{"compound": "B2 RhAl", "space_group": "Pm-3m", "method": "PBEsol", "mean density of states in a window of roughly ±0.4 eV centred on EF [states/eV per atom]": 0.339}